Within PBEsol0, cubic indium germanate (ε_biax = +1% in the (110) plane) is found to have a calculated band gap of 3.6 eV. Measurements on unstrained In2Ge2O7 (C2/m) find a band gap of 4.43 eV.